DFT-LDA predicts that TaNbSe5 (Cm) (remark: doubtful) has an electron effective mass of 0.84 m_e. Measurements on SiO2 (amorphous) find an electron mass of 0.5 m_e (film, tunnelling effective mass, thermally grown thin oxide, Fowler-Nordheim tunnelling). r2SCAN meta-GGA predicts that SiO2 (P6222) (+3% uniaxial strain along [0001]) has an electron effective mass of 0.52 m_e. PBE+D3(BJ) gives MoAsF (R3m) (+2.25% uniaxial strain along [1-100]) (remark: doubtful) an electron effective mass of 0.97 m_e. DFT (PBEsol) gives zincospiroffite (Zn2Te3O8) (+1% biaxial strain in the (001) plane) an electron effective mass of 1.18 m_e.